Computed values

Calculations on NiO (I4/mmm) with LDA+U yield a magnetic moment of 1.00 Bohr magnetons per atom.
With HSE, we obtain for the (010) surface of MnFe2Ga (Immm) (8.0 Å film) a magnetic moment of 2.36 Bohr magnetons per atom.